Within r2SCAN meta-GGA, FeCo₄Pt (F4̄3m) is found to have a N(E) within ~0.2 eV of EF of 0.813 states/eV per atom, a spin polarization near the Fermi level of -67.10 %, a Hill shear modulus of 77.06 GPa, a Young's modulus E in the Hill approximation of 206.1 GPa, an elastic stiffness c11 of 302.5 GPa and an elastic stiffness c12 of 164.9 GPa.

Within PBEsol+DMFT, CaCu3SiGe3O12 (R-3) is found to have a largest long-lived d-shell local moment in the paramagnetic state of 0.861 μ_B and a largest unscreened (instantaneous) d-shell local moment of 0.939 μ_B.

NiCuAl₂ (P4/mmm) was studied in PET-OMat-S (machine-learned potential), where its lowest ω_opt(Γ) (< 0 if imaginary) equals 145.2 cm^-1.

CoNi₅ (P6̄2m) (biaxially strained by +2% in the (0001) plane) was studied in r2SCAN meta-GGA, where its net magnetization equals 0.93 Bohr magnetons per atom.

Os₄Au₅ (I4/mmm) was studied in r2SCAN+rVV10, where its calculated energy band gap equals 0.00 eV.

Within DFT (PBEsol), TaCo4Al5 (P4/mmm) is found to have an elastic stiffness c33 of 270.4 GPa, an elastic stiffness c44 of 146.3 GPa, a Voigt-Reuss-Hill Poisson ratio ν_VRH of 0.246, a speed of sound (longitudinal, polycrystalline) of 6.719 km/s, a transverse acoustic velocity vT in polycrystalline form of 3.902 km/s and a Debye temperature from elastic wave velocities of 559.2 K.

ε-iron (+1% axial strain in the [11̄00] direction) was studied in TM, where its N(E) within ~0.2 eV of EF equals 1.209 states/eV per atom, its Fermi-surface average of vF equals 3.565 10⁵ m/s, its E_strained − E_unstrained equals 1.618 meV/atom and its uniaxial stress σ (positive in tension) equals 5.102 GPa.

In₂B₂As₃Bi (Fmm2) was studied in r2SCAN meta-GGA, where its N(E) within ~0.2 eV of EF equals 0.420 states/eV per atom.

SnSSe (R3m) (on the lattice of WSSe) was studied in HSE06+D3(BJ), where its N(E) within ~0.2 eV of EF equals 0.311 states/eV per atom.

C₄O₂Se₄ (P2₁/c) (using the C₄O₂S₄ cell parameters) was studied in SCAN, where its calculated energy band gap equals 2.67 eV.

Sc₂MnGa (P4/mmm) was studied in MACE-MPA-0 (machine-learned potential), where its elastic stiffness c44 equals 55.43 GPa, its Voigt-Reuss-Hill Poisson ratio ν_VRH equals 0.186, its speed of sound (longitudinal, polycrystalline) equals 4.817 km/s, its transverse acoustic velocity vT in polycrystalline form equals 2.993 km/s and its Debye temperature from elastic wave velocities equals 373.4 K.

Within TASK, RbKNaSb (P63mc) is found to have a conduction-band effective mass of 0.27 mₑ.